At the HISS level, hR24-WB3 in No. 166 shows a mean density of states in a window of roughly ±0.4 eV centred on EF of 0.072 states/eV per atom.
At the r2SCAN+rVV10 level, Fe_Al in Al8Cu3Ru in No. 221 (1/32 substitution) shows a mean density of states in a window of roughly ±0.4 eV centred on EF of 0.381 states/eV per atom, a degree of spin polarisation around EF of -5.36 %, a total spin moment per cell of 3.025 μ_B and a maximum spin magnetic moment on a single atom of 3.133 μ_B.
According to DFT-HSE06, TiNb4WC4 in P-1 has a mean density of states in a window of roughly ±0.4 eV centred on EF of 0.311 states/eV per atom.
According to HISS, B7P4AsSb2 in No. 8 has a calculated largest Eg near the Fermi energy of 1.630 eV and a calculated HOMO-LUMO energy gap ΔEHL of 1.630 eV.
At the DFT-r2SCAN level, Te_Sb in In4N2PSb in No. 38 (1/4 substitution) shows a lattice parameter a of 3.959 Å, a b-axis lattice constant of 7.963 Å, a c-axis lattice parameter of 11.25 Å, a doped-site bond distance d_avg, averaged over the 4 nearest neighbours of 2.777 Å and a ΔV/V (per-atom volumes) of 0.358 %.
At the DFT (LDA) level, Sb substituting for Cd (site 5 of 5) in Cd5Zn5S8Te2 in P1 (1 in 10) (remark: doubtful: it includes the strain energy of another functional's geometry) shows a ΔE_sub of 2.51 eV.
At the DFT-r2SCAN level, ordered Hf2.5Ti0.5Si2 in No. 83 shows a ΔHf of -0.84 eV per atom.
At the DFT-PBEsol level, Pd4Pt2Fe4CrMn in No. 2 shows a density ρ of 11.73 g/cc, a mean nearest-neighbor separation of 2.593 Å, a lattice parameter a of 4.577 Å, a b-axis lattice constant of 6.045 Å, a c-axis lattice parameter of 6.543 Å and an average distance from Mn to its 12 nearest neighbors of 2.697 Å.
According to vdW-DF2, NiPt2Co6 in No. 12 has a mean density of states in a window of roughly ±0.4 eV centred on EF of 1.218 states/eV per atom, a degree of spin polarisation around EF of -45.66 % and a maximum spin magnetic moment on a single atom of 1.633 μ_B.
According to DFT-r2SCAN, B on the Zn site in monoclinic ZnBa2O3 in C2/c, No. 15 (site fraction 1/4) has a lattice parameter a of 5.695 Å, a b-axis lattice constant of 11.52 Å, a c-axis lattice parameter of 12.55 Å, a doped-site bond distance d_avg, averaged over the 4 nearest neighbours of 1.519 Å and a ΔV/V (per-atom volumes) of -1.662 %.
According to HISS, Pt_Mn^{0} in Pd3Pt4Mn in No. 139 (simulation box of 32 atoms) has a mean density of states in a window of roughly ±0.4 eV centred on EF of 0.474 states/eV per atom, a degree of spin polarisation around EF of -44.93 % and a maximum spin magnetic moment on a single atom of 4.439 μ_B.
At the DFT-r2SCAN level, the (10-10) surface of YAuO2 in P63/mmc (15.3 Å film) shows a calculated bandgap energy of 2.96 eV.
At the HSE03 level, the ZnSe(100) surface in No. 59 (d_slab = 8.0 Å) shows a calculated bandgap energy of 2.66 eV. When bulk ZnSe (F-43m) is measured, the band gap is 2.58 eV (298 K, direct).
At the DFT-r2SCAN level, W_La in double perovskite La2MgGeO6 (1/6 substitution) shows a ΔE_sub of 8.74 eV.
According to PBEsol+DMFT, Co_Bi in GeBi2Te4 in No. 166 (1/8 substitution) has a largest screened d-shell local moment in the paramagnetic phase of 0.116 μ_B and a maximum short-time (τ = 0) d-shell moment of 1.323 μ_B.
At the MS1 level, MoHf3S4Te2Se2 in No. 8 (remark: doubtful: it includes the strain energy of another functional's geometry) shows an energy of mixing ΔE_mix (reference states: Hf2S2TeSe and Mo2S2TeSe, both in space group Imm2) of 107.6 meV per atom.